Calculations on an isolated neutral Re–Tl atom pair (lowest electronic state found) with scalar-relativistic r2SCAN yield a HOMO energy at 0.45 Å of -3.60 eV, a HOMO energy at 0.5 Å of -4.69 eV, a HOMO energy at 0.6 Å of -4.87 eV, a HOMO energy at 0.7 Å of -5.51 eV, a HOMO energy at 0.8 Å of -5.23 eV and a HOMO energy at 0.9 Å of -5.00 eV.